We ran MACE-MPA-0 (machine-learned potential) on LiBS2 (space group R3m) (remark: without LO-TO splitting) and found that its maximum zone-center phonon frequency (no LO-TO splitting) is 773 cm-1.
We ran GGA-PBEsol on RbInBr4 (space group #14) and found that its CBM effective mass is 0.48 m0.